formula & symmetry & functional & remark & result \\
\hline
NiGeTeO₆ & P312 & r²SCAN+U & - & calculated minimum direct energy gap 3.26 eV; calculated fundamental gap including spin–orbit effects 2.89 eV \\
LaNb₂Ge₂ (001) surface & I4/mmm & PBEsol & - & surface energy 1.7 J m⁻² \\
ZrTa₂C₃ & P-3m1 & PBEsol & - & lowest principal resistivity ρ_min at 300 K (phonon scattering only) 15.88 uOhm cm; maximum-to-minimum directional resistivity ratio 1.09; phonon-limited electrical resistivity at 77 K from the Ziman formula 1.97 uOhm cm; relative temperature coefficient of the electron-phonon resistivity, d(ln ρ)/dT, at 300 K 0.437 % per K; electron momentum relaxation time at 300 K (Drude model) 7.4 fs; Drude plasma frequency ω_p from PBEsol 6.29 eV \\
Zr₃CoSi₃ & C2/m & r²SCAN, for the best-conducting or the mean polarisation & - & lowest plasmon energy ħω_p (highest-conductivity or averaged polarization) 18.18 eV \\
half-Heusler YPtSb & - & Boltzmann equation in r²SCAN & - & fraction of the phonon thermal conductivity carried by interband tunneling at 300 K (r2SCAN BTE) 1.14 %; r2SCAN Boltzmann-transport lattice thermal conductivity anisotropy (highest/lowest direction) at 300 K 1.00; κ_lat along the lowest-conductivity axis (T = 300 K, BTE, r²SCAN) 4.18 W/m-K; mean relative spectral width of the phonon modes at 300 K from Boltzmann transport theory at the r²SCAN level 1.27 %; average lattice thermal conductivity at 300 K (r2SCAN) 4.2 W/m-K \\
Nd₂NiSb₄ & P-4m2 & r2SCAN & - & r2SCAN plasma frequency 3.71 eV; electrical resistivity of a square nanowire 8 nm wide at 300 K (r2SCAN) 37.8 uOhm cm; phonon contribution to the resistivity at 77 K (Ziman formula, r2SCAN meta-GGA) 6.21 uOhm cm; τ_Drude (300 K, r2SCAN) 10.9 fs; phonon-limited temperature coefficient of resistivity α (r2SCAN, 300 K) 0.349 % per K; maximum-to-minimum directional resistivity ratio 9.90 \\
Hf₂MoGe₂ & P4/mbm & r2SCAN & - & bulk modulus B 172 GPa \\
Nd₃Au₃Bi₄ & I-43d & r²SCAN+rVV10 & - & theoretical density 11.60 g/cm3; E_compound − E_competing phases -67 meV per atom \\
huntite-type YGa₃(BO₃)₄ (11-23) surface & R32 & r²SCAN+rVV10 & - & surface energy 1.4 J m⁻² \\
GaSi₂P & R3m & r2SCAN & - & theoretical density 3.23 g/cm3; E_compound − E_competing phases 28 meV per atom \\
TiMo₃Mn₂B₄ & Amm2 & r2SCAN & - & atomic volume 11 Å^3/atom \\
SrLaMnSbO₆ (11-2) surface & Pc & r2SCAN & may be polar & surface energy 1.0 J m⁻² \\